Simulation summary

SrAuP (space group I-4m2), (100) surface, 6.4 Å film; DFT-r2SCAN; WF: 3.46 eV